Calculated properties

According to B3LYP-D4/C-PCM, the third intermediate in the aqueous cleavage of the B-N bond of B(NH2)(OH)-NHB(NH2)2 (a cluster model of boron nitride) by HF (3 further explicit waters, etchant at 1 mol/L, associative path; at this point: adduct) has an internuclear distance of the scissile B–N bond to the leaving group of 1.623 angstrom, an internuclear separation R(B–F) of the new bond of 1.448 angstrom and an angle between the newly bound group and the leaving group at the reaction center of 104 °. According to B3LYP-D4/C-PCM, the second transition state in the aqueous cleavage of the B-N bond of B(NH2)2-NHB(NH2)2 (a cluster model of boron nitride) by water (3 further explicit waters, in pure water, associative path; at this point: H transfer) has an internuclear distance of the scissile B–N bond to the leaving group of 1.573 angstrom and a magnitude of the imaginary vibrational frequency of 1029 1/cm.